First-principles data

Task: estimate the HSE06 hybrid DFT result for Y on Al's site in wurtzite AlN (P63mc) (charge +1, spin 1/2, about Cs symmetry, nucleus: Al with 4 N at 1.85 to 1.96 Å, 1.96 Å from the atom with the most spin) (remark: the isotropic part lacks core polarization).
Answer: isotropic ²⁷Al hyperfine coupling a -20.4 MHz and axial ²⁷Al hyperfine coupling b (A∥ = a + 2b) 0.92 MHz